At the DFT-PBEsol level, the (0001) facet of Pd3Se2 (R32) (5.2 Å thin film) shows a work function Φ of 5.3 eV. According to optB88-vdW, the (11-20) facet of Mg2InN (R-3m) (6.4 Å thin film) has a work function Φ of 3.5 eV. According to DFT (r2SCAN), the (11-20) facet of PdAuIn (R-3m) (8.8 Å thin film) has a work function Φ of 4.4 eV. According to DFT (r2SCAN), the (010) surface of Nb2Co3Cu (Ama2) (4.1 Å film) has a work function Φ of 4.0 eV. According to AM05, the (11-20) facet of Hf2CBi (P6_3/mmc) (6.8 Å thin film) has a work function Φ of 3.6 eV. At the DFT (r2SCAN) level, the (100) surface of UGeTe (I4/mmm) (4.1 Å film) shows a work function Φ of 4.8 eV. At the DFT-PBEsol level, the (110) facet of Ta2VW3 (P4/mmm) (4.5 Å thin film) shows a work function Φ of 4.7 eV. At the DFT (r2SCAN) level, the (100) facet of YPdAuAg (I-4m2) (6.2 Å thin film) shows a work function Φ of 3.8 eV. At the DFT (LDA) level, the (100) facet of LaAg5Zn7 (C2) (9.1 Å thin film) shows a work function Φ of 4.5 eV. At the DFT-PBEsol level, the (11-20) facet of SrPtAl2 (R-3m) (8.6 Å thin film) shows a work function Φ of 3.7 eV. According to DFT (r2SCAN), the (100) facet of Mg2IrSi2 (P4/mbm) (9.3 Å thin film) has a work function Φ of 4.0 eV. At the DFT (r2SCAN) level, the (10-10) facet of LuPtSn (P-62m) (19.1 Å thin film) shows a work function Φ of 3.6 eV. At the HISS level, the (010) facet of V2CuGa (P2_1/m) (9.4 Å thin film) shows a work function Φ of 3.8 eV. According to DFT (r2SCAN), the (010) surface of Au7Zn2Ga2 (Imm2) (6.2 Å film) (remark: doubtful: the k-mesh, or the interpolation on it, may be too coarse) has a work function Φ of 4.6 eV. According to BEEF-vdW, a thin film exposing the (110) face of CaLa (thickness ≈ 10 Å, indexed as {100} in the underlying cubic cell) has a work function Φ of 3.0 eV. At the r²SCAN+SOC level, the (11-20) facet of Ti2GeN (R-3m) (9.0 Å thin film) shows a work function Φ of 3.3 eV. At the SG4 level, the (10-10) facet of Pd6AlSn2 (P-62m) (18.2 Å thin film) shows a work function Φ of 4.5 eV. According to DFT-PBEsol, a thin film exposing the (11-20) face of BaCu2Al (film thickness ~13 Å, plane indexed on the ordered lattice, Sr replacing the outermost Ba atoms) has a work function Φ of 3.6 eV. According to r²SCAN+SOC, the (001) surface of Pt7Ag4 (C2/m) (13.4 Å film) has a work function Φ of 5.4 eV. At the DFT (r2SCAN) level, a thin film exposing the (010) face of HfAuN (film thickness ~10 Å, plane indexed on the ordered lattice, Hg replacing the outermost Au atoms) shows a work function Φ of 3.8 eV. At the r²SCAN+SOC level, the (100) facet of MgTi2Pt2 (P4/mbm) (7.5 Å thin film) shows a work function Φ of 4.2 eV. At the DFT-PBEsol level, the (100) facet of Sc2Cr2CSi2 (C2/m) (12.7 Å thin film) shows a work function Φ of 3.7 eV. According to DFT (r2SCAN), the (100) surface of Hf6CN5 (C2/m) (13.5 Å film) has a work function Φ of 2.0 eV. At the DFT (r2SCAN) level, the (010) surface of W4Mo4Cr (Fmmm) (9.3 Å film) shows a work function Φ of 4.3 eV. According to r²SCAN+SOC, the (110) facet of V4MoIr5 (P4/mmm) (5.8 Å thin film) has a work function Φ of 4.9 eV. According to DFT-PBEsol, a (10-10) film of Sr2LaAg6 (about 14 Å thick ({11-20} on the underlying hexagonal axes), with Au for the outermost Ag) has a work function Φ of 3.4 eV. According to DFT-PBEsol, the (001) facet of Ba2IrO4 (I4/mmm) (19.8 Å thin film) has a work function Φ of 2.0 eV. According to hybrid DFT (HSE06), the (001) surface of Ag2Te3 (Immm) (9.9 Å film) (remark: doubtful) has a work function Φ of 5.0 eV. At the HSE12 level, the (100) surface of V4Rh5 (I4/mmm) (8.0 Å film) shows a work function Φ of 4.2 eV. According to r²SCAN+D3(BJ)-ATM, the (100) facet of Zr2InAl (I-4m2) (6.2 Å thin film) has a work function Φ of 3.8 eV. According to DFT (r2SCAN), the (101) surface of MgTi (P4/nmm) (16.4 Å film) has a work function Φ of 3.6 eV. At the DFT (r2SCAN) level, the (100) facet of Ta3Mo5 (I4/mmm) (9.0 Å thin film) shows a work function Φ of 4.6 eV.